Simulation summary

β-Si3N4 in No. 176, nearest-neighbor Si_N–Hf_Si pair, charge +4, Cs symmetry, local vibrational mode: the 4th highest of 4 found about its light atoms, mostly of atoms other than the defect's Si, in a phonon gap by r²SCAN (remark: further local modes may be missing; may lie within the host's longitudinal optical band) -> mode kinetic energy fraction on N at 1.87 Å from the defect's Si 0.53, fraction of the mode's kinetic energy on an N atom 1.75 Å from the defect's Si (larger fraction of 2 such atoms) 0.05, mode kinetic energy fraction on N at 1.66 Å from the defect's Si 0.04, fractional contribution to the mode kinetic energy from one Si neighbor 2.49 Å from the defect's Si 0.04, fractional contribution to the mode's kinetic energy from the smaller contributor of 2 nitrogen atoms 1.75 Å from the defect's silicon 0.03, kinetic energy fraction of the mode localized on a N atom near the defect 0.03
polar orthorhombic HfO2 in No. 29, nearest-neighbor H_i–N_O pair, charge -2, at a 4-fold site of O, C1 symmetry, local vibrational mode: the 2nd highest of 3 by r²SCAN -> fractional contribution of the defect's hydrogen atom to the kinetic energy of the mode 0.96
4H-SiC, point defect Si_i, 4H polytype, charge 0, Cs symmetry, local vibrational mode: the 2nd highest of 4 found about its light atoms, mainly a stretch of Si-Si, in a phonon gap by r²SCAN (remark: further local modes may be missing) -> fractional contribution to the mode kinetic energy from one Si neighbor 2.14 Å from the defect's Si 0.23, fractional contribution of the defect's silicon atom to the kinetic energy of the mode 0.14, greater of the fractional contributions to the mode kinetic energy from the 2 C neighbours 2.03 Å away from the Si of the defect 0.10, fraction of the mode's kinetic energy on a C atom 2.03 Å from the defect's Si atom (smaller fraction of 2 such atoms) 0.09, kinetic energy fraction of the mode localized on a C atom near the defect 0.06
quartz (SiO2) in No. 154, nearest-neighbor C_Si–B_Si pair, charge 0, C1 symmetry, local vibrational mode: the 6th highest of 6, in a phonon gap by r²SCAN -> fraction of the mode's kinetic energy on a nearby Si atom (larger contribution of 2 such atoms) 0.27, fraction of the mode's kinetic energy on an O atom 1.36 Å from the defect's B (larger fraction of 2 such atoms) 0.21, fractional contribution of the defect's boron atom to the kinetic energy of the mode 0.17, modal KE fraction (nearby Si, lower value of 2) 0.14, fractional contribution to the mode's kinetic energy from the smaller contributor of 2 oxygen atoms 1.36 Å from the defect's boron 0.10